An Au substitutional (Au(Si)) in silicon (μ_tot(q = 0) = 1 μB, μ_tot(q = -1) = 0 μB) was studied in DFT (r2SCAN) (remark: the spin is unsure; the carrier changes its orbital on the way; such barriers missed their lab check, and real ones can be far lower), where its Marcus electron-capture barrier, q = 0 equals 0.15 eV.
Within hybrid DFT (HSE06), a Mn atom occupying a Ga lattice site (Mn(Ga)) in IGZO [P2/m] (cation-ordered cell, M = 4 μB at charge 0, M = 5 μB at charge -1) (remark: from an extrapolated curve; such barriers missed their lab check, and real ones can be far lower) is found to have a Marcus electron-capture barrier, q = 0 of 0.29 eV, a classical hole trapping barrier from configuration-coordinate potential energy curves, defect charge -1 before capture of 0.44 eV and a nonradiative hole capture barrier in the Marcus approximation, charge state -1 before capture of 0.37 eV.
A F atom occupying a C lattice site adjacent to a missing Si atom (F(C)–v(Si)) in 4H-silicon carbide [P63mc] (at the hexagonal C site and the quasi-cubic Si site, total magnetic moment 0 μB (charge -1) and 1 μB (charge -2), metastable state of charge -2) was studied in DFT (r2SCAN) (remark: a lower electronic state was found; other motions may carry the capture; such barriers missed their lab check, and real ones can be far lower), where its nonradiative hole capture barrier in the Marcus approximation, charge state -2 before capture equals 1.45 eV.
A Re atom occupying a Si lattice site (Re(Si)) in α-quartz silica (M_tot = 1 μ_B at q = 0, M_tot = 2 μ_B at q = -1, metastable state at q = -1) was studied in hybrid DFT (HSE06) (remark: such barriers missed their lab check, and real ones can be far lower), where its Marcus electron-capture barrier, q = 0 equals 0.05 eV.